{"compound": "Ag2InAlS2Se2", "space_group": "P1", "method": "r²SCAN50", "theoretical band gap [eV]": 4.6}